First-principles data

According to LAK on r²SCAN geometries, an In atom (neighbours O at 2.03, 2.06, 2.18, 2.19 and 2.58 Å; nearest metal In at 3.18 Å; 2.13 Å from the defect) at an O vacancy with one H 3.6 Å away (charge 0; as H on metal; the missing O was bonded to 1 In, 1 Ga and 1 Zn; the metals nearest to the vacant site are In at 1.9 Å, In at 2.0 Å, In at 2.1 Å, In at 3.3 Å and In at 3.8 Å) in amorphous multicomponent oxide with In, Ga and Zn cations in a mole ratio of 2:1:2 (remark: a learned potential made the glass; this form is never the stable one in HSE06) has a s-orbital spin population in the atom's PAW sphere of 0.005 electrons, a p-orbital spin population in the atom's PAW sphere of 0.005 electrons and an atomic d spin population ρ_d within the PAW radius of 0.004 electrons. According to r2SCAN, a Ga atom (neighbours O at 1.84, 1.84, 1.88 and 1.90 Å; nearest metal In at 3.08 Å; 6.63 Å from the defect) at an O vacancy holding one H (charge 0; as H on metal; the missing O was bonded to 2 Ga and 1 Zn; nearest metals Ga at 1.5 Å, Zn at 2.0 Å, In at 3.0 Å, Zn at 3.2 Å and Zn at 3.3 Å) in amorphous multicomponent oxide with In, Ga and Zn cations in a mole ratio of 1:1:2 (remark: a learned potential made the glass; this form is never the stable one in HSE06) has a s-orbital spin population in the atom's PAW sphere of 0.008 electrons, a p-orbital spin population in the atom's PAW sphere of 0.006 electrons and an atomic d spin population ρ_d within the PAW radius of 0.001 electrons. At the LAK on r²SCAN geometries level, an In atom (neighbours O at 2.07, 2.11, 2.13, 2.17, 2.19 and 2.47 Å; nearest metal In at 3.23 Å; 5.08 Å from the defect) at an O vacancy with one H 2.0 Å away (charge 0; as H on metal; the missing O was bonded to 3 In and 1 Zn; the metals nearest to the vacant site are In at 1.9 Å, Ga at 1.9 Å, In at 2.5 Å, In at 3.0 Å and Zn at 3.0 Å) in amorphous multicomponent oxide with In, Ga and Zn cations in a mole ratio of 4:1:1 (remark: a learned potential made the glass; the structure isn't a minimum in HSE06; it may ionize in a larger cell; this form is never the stable one in HSE06) shows a s-orbital spin population in the atom's PAW sphere of 0.001 electrons, a p-orbital spin population in the atom's PAW sphere of 0.000 electrons and an atomic d spin population ρ_d within the PAW radius of 0.000 electrons. At the HSE06 on r²SCAN geometries level, a Ga atom (neighbours O at 1.82, 1.85 and 1.86 Å; nearest metal Ga at 3.04 Å; 1.83 Å from the defect) with the most spin in its sphere at an O vacancy with one H 3.6 Å away (charge 0; as H on metal; the missing O was bonded to 1 Ga and 3 Zn; the metals nearest to the vacant site are Zn at 1.4 Å, Ga at 1.8 Å, Ga at 3.2 Å, Zn at 3.4 Å and Ga at 3.6 Å) in amorphous multicomponent oxide with In, Ga and Zn cations in a mole ratio of 1:3:2 (remark: a learned potential made the glass; this form is never the stable one in HSE06) shows a s-orbital spin population in the atom's PAW sphere of 0.085 electrons, a p-orbital spin population in the atom's PAW sphere of 0.106 electrons and an atomic d spin population ρ_d within the PAW radius of 0.010 electrons.